DFT results

formula & space group & case & method & remark & result \\
\hline
SnSi5Ge4 & Imm2 & - & SCAN & doubtful: it includes the strain energy of another functional's geometry & formation energy referenced to the Imm2 phases of SnGe9 and SnSi9 37.94 meV atom⁻¹ \\
CaAgGa2Si & Imm2 & at the lattice parameters of CaCuGa2Si & hybrid DFT (HSE06) & - & mean density of states in a window of roughly ±0.2 eV centred on E_F 0.157 states/eV per atom \\
Sn7Ge4Si & P3m1 & (0001) biaxial strain, ε = +1.6% & MACE-MPA-0 (machine-learned potential) & - & strain energy E_s 3.496 meV atom⁻¹; mean in-plane normal stress in the tension-positive convention 1.140 GPa \\
ZnAlSbSe & R3m & - & PET-MAD-S 1.6 (machine-learned potential) & - & V/N 26.3 Å³ per atom \\
Sr2F2ClBr & P4mm & - & DFT (r2SCAN) & - & min. optical phonon freq. at Γ (imag. as negative) 95.27 cm^-1; average lattice thermal conductivity at 300 K 2.300 W m-1 K-1; κ_lat ⊥ c at 300 K 2.763 W m-1 K-1; κ_L along the c axis at 300 K 1.375 W m-1 K-1; mean κ_lat of the monoisotopic crystal at T = 300 K 2.312 W m-1 K-1 \\
GeSi2 & Imma & at a pressure of 2 GPa & Tersoff (force field) & - & V/N 20.4 Å³ per atom \\
Ba2CoAgC & P4/mmm & at a pressure of 1.5 GPa & DFT (r2SCAN) & - & min. optical phonon freq. at Γ (imag. as negative) 29.29 cm^-1 \\
Cu2Ga4As2SeS3 & C2 & - & hybrid DFT (HSE06) & - & calculated band-gap energy 1.09 eV \\
Ga2AlB2N5 & Imm2 & at a pressure of 4 GPa & r2SCAN+rVV10 & - & longest Al–X distance (X = first-shell neighbor) 1.868 Å; ΔV/V -1.518 % \\
Ni2AgSb & Fm-3m & - & DFT (LDA) & - & V/N 13.8 Å³ per atom \\
MoSSe & Cm & - & CHGNet 0.3.0+D3(BJ) (machine-learned potential) & - & V/N 18.4 Å³ per atom \\
KAg3ZrSe4 & P-43m & - & GAM & - & min. optical phonon freq. at Γ (imag. as negative) 33.13 cm^-1; average electronic part of the relative permittivity 4.760; directionally averaged long-wavelength refractive index 2.182; n_e − n_o 0.000 \\
K2AlTlTe4 & I-42m & - & WC & - & E_f -0.63 eV per atom \\
rhombohedral tetraaluminium tricarbide & R-3m & - & DFT (r2SCAN) & - & min. optical phonon freq. at Γ (imag. as negative) 180.3 cm^-1; average lattice thermal conductivity at 300 K 28.44 W m-1 K-1; κ_lat ⊥ c at 300 K 28.93 W m-1 K-1; κ_L along the c axis at 300 K 27.45 W m-1 K-1; mean κ_lat of the monoisotopic crystal at T = 300 K 28.49 W m-1 K-1 \\
MgSc2SeSTe2 & P1 & - & HLE17 & - & electron effective mass 2.16 m_0 \\
Zr2Nb2CB3 & Cmmm & - & DFT (r2SCAN) & - & E_f -0.69 eV per atom \\